First-principles data

## (101)-oriented alpha-cristobalite SiO₂ with a silanol number of 4.9 OH/nm2 (all single silanols), reaction O-AlMe2* + tBuOH → O-AlMe(OtBu)* + CH4 (co-reactant's ligand exchange; following O-H* + AlMe3 → O-AlMe2* + CH4; the grafted Al is bonded to one O and one OH of the surface), lateral cell size 1.63 nm²
transition-state theory on rev-vdW-DF2//r²SCAN+rVV10 results
remark: r2SCAN+rVV10 missed its lab check on barriers
common logarithm of the rate coefficient in s⁻¹ for reaction from the adsorbed state at T = 100 °C: 3.9
common logarithm of the rate coefficient in s⁻¹ for reaction from the adsorbed state at T = 200 °C: 5.8
common logarithm of the rate coefficient in s⁻¹ for reaction from the adsorbed state at T = 300 °C: 7.0
common logarithm of the rate coefficient in s⁻¹ for reaction from the adsorbed state at T = 400 °C: 7.8

## Si(100)-2×1 surface saturated with H–Si–Si–OH dimers, all oriented the same way within a row, N atom (in C12H31MoN4; bonded to H, 2 C and Mo; donating an H bond to O) of reacted Mo(NtBu)2(NMe2)2 (turned into C12H31MoN4 (with H from the slab, on O)), adsorbate coverage of 0.42 per nm²
HSE06 ΔSCF on r²SCAN+rVV10 geometries results
remark: its lab check passed, but had no case like this; the surface is metastable, as it has a lower form; other products may be lower
N 1s core-level binding energy (CLBE, from the surface's pre-adsorption vacuum level, aligned to one measured peak): 404.48 eV

## InGaZnO₄ (amorphous, quench rate = 270 K/ps), Zn atom (bonded to 4 O; 3.61 Å from the defect) at an O vacancy with one H 3.5 Å away (charge -1; as H on metal; the missing O was bonded to 1 In and 3 Zn; the metals nearest to the vacant site are In at 1.6 Å, In at 1.8 Å, Zn at 2.0 Å, Zn at 3.6 Å and In at 3.9 Å)
HSE06 on r²SCAN geometries results
remark: such values missed their lab check; a learned potential made the glass; metals trap two of the electrons, and in HSE06 such forms are almost never as stable as charge +1; includes a lasting rearrangement of the glass
⁶⁷Zn NQCC (C_Q): 42.5 MHz

## amorphous In-Zn oxide (In:Zn = 1:2), O atom (bonded to 4 Zn at 1.92 to 2.00 Å), defect-free, quenched sample 3
HSE06 on r²SCAN geometries results
remark: such values missed their lab check; a learned potential made the glass
¹⁷O C_Q: 0.59 MHz

## V-substituted anatase TiO₂ with 4 of the Ti atoms replaced and 1 removed in every 16 formula units, most stable configuration found, fully relaxed cell, C2 symmetry
r²SCAN+rVV10 results
remark: not checked against measurements
mean titanium–ligand distance: 1.942 Å
effective number of nearest neighbors around Ti: 5.9
mean vanadium–ligand distance: 1.772 Å
effective number of nearest neighbors around V: 4.2

## amorphous In-Ga-Zn oxide (In:Ga:Zn = 5:1:6), O atom (bonded to 3 In; 3.27 Å from the defect) at interstitial H (charge +1; as a hydroxyl; nearest metals Zn at 2.4 Å, Zn at 2.4 Å, In at 2.6 Å, Ga at 2.7 Å and In at 2.9 Å)
HSE06 on r²SCAN geometries results
remark: such values missed their lab check; a learned potential made the glass
¹⁷O C_Q: 5.03 MHz

## Ga-Zn-O in the amorphous phase (Ga:Zn at. ratio 2:1), Ga atom (bonded to 4 O; 3.91 Å from the defect) at an O vacancy holding one H (charge +1; as H on metal; the missing O was bonded to 2 Ga and 2 Zn; nearest metals Zn at 1.9 Å, Ga at 1.9 Å, Zn at 2.4 Å, Ga at 2.4 Å and Zn at 3.4 Å)
r²SCAN results
remark: not checked against measurements; a learned potential made the glass; without the cell's charged background, about 0.2 eV higher per unit of positive charge; with the core hole its sign may differ
initial-state Ga 1s core-level binding energy shift relative to the Ga average in the defect-free film: 0.85 eV
initial-state ΔBE(Ga 1s) vs. the same atom without the defect: 0.09 eV

## 2-electron reduction of aqueous [GeF₃(OH)₂]⁻ to [GeF₃]⁻ with uptake of 2 H⁺ and loss of 2 H₂O
DLPNO-CCSD(T)/CBS//B3LYP-D4 plus ωB97M-V/SMD solvation with no outer waters results
remark: the same calculation in ωB97M-V/SMD missed its lab check; the method's mean absolute error on like measurements is 0.29 V
standard reduction potential on the SHE scale: -0.01 V